r2SCAN meta-GGA run on silver(I) tricyanomethanide (AgC4N3) (Ima2) (remark: without LO-TO splitting) finished: top optical phonon = 2299 cm-1
r2SCAN meta-GGA run on CuGaCl4 (P-42c) (remark: without LO-TO splitting) finished: top optical phonon = 384 cm-1
r2SCAN meta-GGA run on TaBO4 (I41/amd) (remark: without LO-TO splitting) finished: top optical phonon = 1004 cm-1
r2SCAN meta-GGA run on cristobalite-type BAsO4 (I-4) (remark: without LO-TO splitting) finished: top optical phonon = 980 cm-1
r²SCAN+rVV10 run on uranyl metavanadate (UV2O8) (Pnma) (remark: without LO-TO splitting) finished: top optical phonon = 1041 cm-1
r2SCAN meta-GGA run on Ac3O4Br (Cm) (remark: without LO-TO splitting) finished: top optical phonon = 450 cm-1
r2SCAN meta-GGA run on Ba2ZrS4 (I4/mmm) (remark: without LO-TO splitting) finished: top optical phonon = 355 cm-1
r2SCAN meta-GGA run on LiTlCdO3 (Imm2) (remark: without LO-TO splitting) finished: top optical phonon = 451 cm-1